DFT results

Crystal; Symmetry; Case; Functional; Remark; Result
wurtzite Zn0.67Mg0.33O with Sr on 4.17% of the cation sites; -; stress-free, one quasi-random Zn30Mg16Sr2O48 cell, uniform polarization reversal through the layered hexagonal structure; DFT-PBEsol; not checked against measurements; "switching barrier E_b 66.3 meV per formula unit; ΔE between final and initial polarization states, E_final − E_initial, with dopants kept on their original sites 0.8 meV per formula unit; half the switched polarization along c 79.8 μC/cm²"
one Rh atom filling a single Ir vacancy 2.3 Å beneath the Al/Ir-terminated (110) facet of IrAl; -; -; RPBE on rescaled rev-vdW-DF2 geometries; the same calculation in rev-vdW-DF2 missed its lab check on pure metals; "substitution energy E_sub (Rh on the Ir site, elemental solid reference states) -0.31 eV; energy of the impurity at this site relative to the same kind of site 4.4 Å deep (negative means more stable here) -0.06 eV"
β-Ga2O3; C2/m; Li on Ga's site next to a vacancy of O, charge +2, spin 1, on the Ga site with 4 O at a mean 1.84 Å and the O site with 3 Ga at a mean 1.91 Å, about Cs symmetry, nucleus: Li with 3 O at 1.76 to 1.84 Å, part of the defect, 1.84 Å from the atom with the most spin; PBEsol on HSE06 geometries; -; "a_iso(⁷Li) -3.51 MHz; ⁷Li dipolar hyperfine coupling T (A∥ = a_iso + 2T) 1.42 MHz; ⁷Li quadrupolar coupling constant C_Q -0.41 MHz; integrated spin magnetization in the atom's Voronoi volume -0.004 electrons"
hydroxylated m-HfO2(-111) with 2.3 terminal and 2.3 bridging OH groups per nm²; -; band of the antisymmetric Mo-O stretch of O bonded to Hf and Mo (2 modes per cell) at the reacting site before the step O-H* + O-MoO2Cl* → (O)2MoO2* + HCl (earlier: MoO2Cl2 binds at O-H and loses Cl as HCl), 1.3 nm² surface cell; rev-vdW-DF2; other bonds also changed, which the equation doesn't show; mean length of the bonds involved in the stretch 1.784 Å
wurtzite gallium nitride; -; Sn–H defect pair (Sn_{Ga}–H_{i}), spin state with total moment 1 μB for defect charge +1 and 0 μB for defect charge 0, metastable form of the defect at charge +1; HISS + one-dimensional multiphonon theory with HSE06 coupling; "one charge is never the lowest (negative U); other routes probably dominate; such values missed their lab check badly, and real capture can be far faster"; electron trapping cross-section at 300 K, direct multiphonon mechanism, trap charge +1 before capture 2.8e-16 cm²
a single Ti adatom on bare InP(110); -; -; transition-state theory on HSE06//r2SCAN+rVV10 with r2SCAN+rVV10's prefactor; "the same calculation in r2SCAN+rVV10 missed its lab check on barriers; the adatom is metastable, as it's lower once it enters or rearranges the surface; it lies within the top layers, so is no ordinary adatom; assumes that the spin changes freely along the path"; "per-path rate constant for hopping in the lowest-barrier direction at 25 °C 14000 s⁻¹; per-path rate constant for hopping in the lowest-barrier direction at 100 °C 840000 s⁻¹; per-path rate constant for hopping in the lowest-barrier direction at 250 °C 9e+07 s⁻¹; per-path rate constant for hopping in the lowest-barrier direction at 400 °C 1.2e+09 s⁻¹"
gas-phase ligand exchange Ni(dmap)2 + SiH(CH3)3 → NiH(dmap) + Si(CH3)3(OCH(CH2N(CH3)2)(CH3)); -; dmap: 1-dimethylamino-2-propoxide; transition-state theory with Eckart tunneling on PBE0-D3(BJ)//ωB97X-D3(BJ); "not checked against measurements; needs a change of spin, so may be far slower; another path, which needs no crossing of spins, may set the rate"; "common logarithm of the limiting high-pressure second-order rate constant in cm³/(molecule·s) at 100 °C via the triplet pathway -20.3; common logarithm of the limiting high-pressure second-order rate constant in cm³/(molecule·s) at 200 °C via the triplet pathway -19.1; common logarithm of the limiting high-pressure second-order rate constant in cm³/(molecule·s) at 300 °C via the triplet pathway -18.4; common logarithm of the limiting high-pressure second-order rate constant in cm³/(molecule·s) at 400 °C via the triplet pathway -17.8"
HCOOH* → HCOO* + H* on Ru(0001) precovered with 2.0 CH2CHCHCH2/nm²; -; supercell area of 1.02 nm²; harmonic transition-state theory on RPBE//rev-vdW-DF2; -; "base-10 logarithm of the forward reaction rate constant in s⁻¹ at 200 °C 12.7; base-10 logarithm of the forward reaction rate constant in s⁻¹ at 300 °C 12.8; base-10 logarithm of the forward reaction rate constant in s⁻¹ at 400 °C 12.9; base-10 logarithm of the per-site reverse rate constant in s⁻¹ at 300 °C and unit coverages 4.9"